Simulation summary

- AuCuBr6 in R-3, -2% biaxial strain in the (0001) plane: r2SCAN E_strained − E_unstrained 1.879 meV per atom, avg. in-plane stress (+ = tension) -0.535 GPa
- CuFeO2 in C2/m, -1.2% biaxial strain in the (001) plane: PBEsol (remark: doubtful) E_strained − E_unstrained 1.471 meV per atom